| crystal | theory | remark | formation energy (against CH4(g) and H2(g)) [eV] |
|---|---|---|---|
| surface-bound CH₃C on silicon-terminated tetragonal WSi₂(112) | rev-vdW-DF2 | this method missed its lab check | 1.34 |